Simulation summary

transition-state theory on r2SCAN+rVV10 predicts that Mo(CO)6 adsorbed on a full inhibitor layer of CF3COOH (bound by CF3COOH + OH* → C2O2F3* + H2O; 3.4 per nm²), less one molecule per cell, on amorphous SiO₂ surface bearing 4.1 OH groups per nm² (cell footprint 1.45 nm², gas pressure set to 10 Pa) (remark: not checked against measurements; one patch of a glass that a learned potential made; the slab has a lower form; with estimated vibrations) has a log10 of the equilibrium site occupancy (fraction of sites) by the intact molecule at 250 °C, neglecting reactions of -6.8. transition-state theory on rev-vdW-DF2//r2SCAN+rVV10 gives MoCl5 adsorbed on a full inhibitor layer of 1-hexyne (bound by BuCCH → C6H9* + ½ H2; 5.4 per nm²), less one molecule per cell, on bare tungsten(110) (cell footprint 1.48 nm², gas pressure set to 10 Pa) (remark: not checked against measurements; the adsorbed precursor is ionized, so this holds only at about one per cell; with estimated vibrations) a log10 of the equilibrium site occupancy (fraction of sites) by the intact molecule at 400 °C, neglecting reactions of -6.4.